We ran r2SCAN+U on YCr(BO3)2 [R-3] and found that its bulk modulus K is 177 GPa.

When La3Ir4Ga2 [C2/m] is calculated with r²SCAN, the interband ε2 at 3 eV is 14 and the interband ε2 at 5 eV is 7.9.

We ran r²SCAN on Ba2GaO3F [P4/nmm] and found that its bulk-to-shear modulus ratio is 2.15, its vl is 4.97 km s⁻¹, its transverse sound velocity is 2.66 km s⁻¹, its average elastic wave velocity vm is 2.97 km s⁻¹, its Debye temperature is 354 K and its minimum lattice contribution to the thermal conductivity is 0.91 W/(m K).

When RhIr2Al8 [Immm] is calculated with r²SCAN, the atomic volume is 14.9 A^3/atom.

When YNi3Sn2 [P-62m] is calculated with r²SCAN, the yttrium 4d density of states at the Fermi energy per eV per yttrium atom is 0.75, the nickel 3d density of states at the Fermi energy per eV per nickel atom is 0.62, the tin 5s density of states at the Fermi energy per eV per tin atom is 0.031 and the tin 5p density of states at the Fermi energy per eV per tin atom is 0.36.

We ran r²SCAN on V4Mn3Ir [Pmmm] and found that its local magnetic moment on Ir is 0.24 μB.

We ran r2SCAN+U on CuZnNiF6 [P4_2nm] and found that its 2p orbital population per F atom (occupied states) is 5.8 and its F 2p-band center vs. VBM (occupied states) is -3.47 eV.

When BaTh(PO4)2 [C2/c] is calculated with r²SCAN, the 5p orbital population per Ba atom (occupied states) is 6.0, the Ba 5p-band center vs. VBM (occupied states) is -10.16 eV, the 6d orbital population per Th atom (occupied states) is 1.3, the Th 6d-band center vs. VBM (occupied states) is -3.53 eV, the 5f orbital population per Th atom (occupied states) is 0.6 and the Th 5f-band center vs. VBM (occupied states) is -2.08 eV.

We ran r2SCAN+rVV10 on Tl2TiCl5F [I4mm] and found that its effective mass of electrons is 2.20 m_e.

When Fr2GdF6 [P-62m] is calculated with r²SCAN, the ρλ along the worst axis is 221 ×10⁻¹⁶ Ω m² and the transport spin polarization is -100 %.

When YIrIn [P-62m] is calculated with r²SCAN (remark: metallic, and in good metals electrons carry most of the heat), the bulk-to-shear modulus ratio is 3.08, the vl is 4.07 km s⁻¹, the transverse sound velocity is 1.94 km s⁻¹, the average elastic wave velocity vm is 2.18 km s⁻¹, the Debye temperature is 234 K and the minimum lattice contribution to the thermal conductivity is 0.58 W/(m K).

When Rb2HfTeS2 [Cmcm] is calculated with r2SCAN+rVV10, the energy above the ground-state hull is 0.0 meV/atom, the atomization energy per atom is 4.44 eV/atom, the crystal density is 4.62 g cm⁻³ and the ΔHf (incl. SOC) is -1.600 eV/atom.